First-principles data

* Ti$_6$C$_3$O$_2$ (110) [C2/m], 8.7 Å film: TM calculated band-gap energy 0.00 eV